Computed values

Sc3ZrTi2Co6 (space group Cmmm, No. 65)
functional: DFT (r2SCAN)
remark: doubtful
mean atomic volume: 15.0 Å3/atom